formula  method  remark  insulator's optical permittivity
4H-SiC covered by In0.5Ta0.5O1.71N0.19  r²SCAN  a learned potential made the glass  4.300